Calculated properties

At the r2SCAN+rVV10 level, Tl$_{2}$BeCl$_{4}$ (thallium beryllium chloride) in #62 shows a magnetization M of 0.00 μ_B/atom.
According to r2SCAN+rVV10, Ga$_{3}$SbTe$_{2}$ in #156 has a magnetization M of 0.00 μ_B/atom.